r²SCAN+rVV10 predicts that a (112) slab of stannite-type Cu2CdGeTe4 (remark: may be polar) has a surface energy γ of 0.5 J m⁻².

r²SCAN+rVV10 gives rock-salt YN a r2SCAN+rVV10 work of adhesion Wad with Cu(001) of 1.84 J m⁻².

r²SCAN+rVV10 with HSE06 band edges gives P63/mmc MoTe2(0001) on C2/c Nb2O5(001) a valence band discontinuity ΔEv (positive if higher in MoTe2) of 3.37 eV and a conduction band discontinuity ΔEc (positive if higher in MoTe2) of 0.469 eV.

r²SCAN+rVV10 with HSE06 band edges gives a TiAl3(112) (I4/mmm)/GaPO4(10-10) (P3121) Schottky contact (remark: this method failed a lab check: a barrier's change between two metals on one substrate) a Schottky barrier to the conduction band of 0.587 eV and a Schottky barrier to the valence band of 6.13 eV.